Computed values

We ran ωB97X-D3(BJ) on the gas-phase protolysis WHCl5 + H2 → WH2Cl4 + HCl and found that its new W–H bond length in the first product is 1.66 Å, its Mayer's bond order for the new tungsten-hydrogen bond in the first-listed product is 0.90, its q_W (Hirshfeld, product 1) is 0.48 e, its length of the newly formed H–Cl bond in the second product is 1.28 Å and its MBO of the newly formed H–Cl bond in product 2 is 0.99.